Computed values

Compound	Symmetry	System	Theory	Remark	Result
Ag3ZrF7	Cm	-	SevenNet-0 (machine-learned potential)	-	formation energy -2.19 eV per atom
AgSb2Sn	P4mm	-	GGA-PBEsol	-	formation energy 0.14 eV per atom
ZrTi2CuO	I4/mcm	on the lattice of ZrTi2PdO	GGA-PBEsol	-	resistivity from phonons at 300 K (in the basal plane) 84.73 μΩ cm; resistivity from phonons at 300 K (along c) 61.47 μΩ cm; electron-phonon coupling constant λ 0.467; electrons' mean free path at 300 K 2.270 nm
SrGeF6	Fm-3m	-1.2% biaxial strain in the (111) plane	rev-vdW-DF2	-	energy relative to the unstrained cell 0.727 meV/atom; mean in-plane stress, positive in tension -0.398 GPa
InGa5P6	R3	-	HSE	-	theoretical band gap 2.01 eV
MgZn2Sc2O6	R3m	-	r²SCAN	-	lowest optical phonon at the zone centre (negative if imaginary) 71.77 cm⁻¹; mean electronic relative permittivity 3.844; long-wavelength refractive index (mean over directions) 1.961; birefringence (extraordinary less ordinary index) -0.044
NbCoNiSi2	I-4m2	-	GGA-PBEsol	without LO-TO splitting	highest zone-center phonon 553 cm⁻¹
Li2BaSe2	P-3m1	-	HSE	-	theoretical band gap 3.42 eV